Calculated properties

Task: estimate the r2SCAN shifted to the HSE06 gap result for NdMo2SbO9 in #15.
Answer: refractive index in the long-wavelength limit 2.01, electronic contribution to the dielectric constant 4.03, index of refraction n for 589 nm light 2.07, long-wavelength Δn 0.028, birefringence value (Δn) at λ = 589 nm 0.032 and V-number 24

Q: What does r2SCAN shifted to the HSE06 gap give for B1 RbF?
A: The refractive index in the long-wavelength limit is 1.43, the electronic contribution to the dielectric constant is 2.05, the index of refraction n for 589 nm light is 1.44, the V-number is 94, the photon energy hν at the 1 per micron onset of direct absorption is 7.79 eV and the theoretical absorption onset energy minus bandgap is 0.15 eV.
In experiments on it, the refractive index is 1.396 (at 589 nm, 298 K) and the electronic permittivity is 1.9 (NaCl type, infrared reflectivity oscillator fit).